r2SCAN+rVV10 run on K2TiO3 (space group Cmcm, no. 63) finished: net magnetic moment μ = 0.00 μ_B/atom